Computed values

r²SCAN+rVV10 run on α-cristobalite SiO2(101) surface with 4.9 single silanol groups/nm², reaction Sn-O-H* + SiH(NMe2)3 → Sn-O-SiH(NMe2)2* + HNMe2 (next cycle's ligand exchange; following O-H* + SnCl4 → O-SnCl3* + HCl and then O-SnCl3* + H2O → O-SnCl2(OH)* + HCl and then O-SnCl2(OH)* + H2O → O-SnCl(OH)2* + HCl and then O-SnCl(OH)2* + H2O → O-Sn(OH)3* + HCl; the grafted Sn is bonded to one O and one OH of the surface), lateral cell size 1.63 nm² (remark: the starting surface has a lower form) finished: vacuum-referenced highest occupied level of the unreacted slab = -7.86 eV, E_LUMO − E_vac of the slab before reaction = -2.91 eV, μ_z(TS) − μ_z(initial surface) per cell with z pointing out of the surface = 0.38 e Å